Simulation summary

| formula | space group | functional | result |
|---|---|---|---|
| monoclinic CaAg2TlCl8 | P2/m | r2SCAN+rVV10 | electron effective mass along b 0.93 m0; effective electron mass m*e (∥ [101]) 16 m0 |
| NaBaSbSe3 | P21/c | r2SCAN+rVV10 | electron effective mass in a direction tilted 4 degrees from the a axis 0.19 m0; electron effective mass along b 1.6 m0; me* (4° from c*) 2.7 m0 |
| trigonal RbYSe2O8 | P-3m1 | r2SCAN meta-GGA | mn* parallel to the (001) plane 0.53 m0; electron mass parallel to the c-axis 0.85 m0 |
| PbCu2TeO6 | P1 | r2SCAN meta-GGA | effective mass mn* for electrons 5° away from [10−1] 0.88 m0; effective mass mn* for electrons 2° away from [101] 4.5 m0 |
| monoclinic SrCaSnP2O8 | P2_1/m | r2SCAN meta-GGA | electron effective mass along b 1.1 m0; a-axis electron effective mass 1.6 m0 |
| monoclinic Re2AgNaO8 | C2/m | r2SCAN+rVV10 | electron effective mass along b 3.8 m0; electron effective mass in a direction tilted 20 degrees from the a axis 3.8 m0; me* (20° from c*) 5.4 m0 |
| monoclinic PtNiLi4O6 | C2 | r2SCAN+U | effective mass mn* for electrons 7° away from [101] 0.99 m0; electron effective mass along b 2.1 m0; effective mass mn* for electrons 6° away from [10−1] 7.7 m0 |
| PbGaBrCl4 | C2/m | r2SCAN+rVV10 | electron effective mass along b 0.31 m0; effective mass mn* for electrons 15° away from [101] 2.3 m0; effective mass mn* for electrons 4° away from [10−1] 4.4 m0 |